Simulation summary

- rhombohedral SrHgBr$_{3}$ (strontium mercury bromide) (space group R3c): r2SCAN meta-GGA volume per atom 35.8 Å³ per atom